formula  system  theory  remark  electrostatic potential step at p = 3×10¹³ cm⁻² [mV]  electrostatic potential step at p = 1×10¹³ cm⁻² [mV]  electrostatic potential step at p = 0.3×10¹³ cm⁻² [mV]  built-in potential step without free carriers [mV]  ΔV at ne = 0.3×10¹³ cm⁻² [mV]  ΔV at ne = 1×10¹³ cm⁻² [mV]
a 3-layer stack of WSe2 in AbA CaC AbA stacking  sites lettered from the bottom, anions in capitals, doped by two symmetric gates, carriers at 300 K, atoms held fixed, steps are vacuum above minus below, each extrapolated to the plane midway between the outermost atoms  rev-vdW-DF2 with spin-orbit coupling  the same calculation in r2SCAN+rVV10 missed its lab check  0.0  0.0  0.0  0.0  0.0  0.0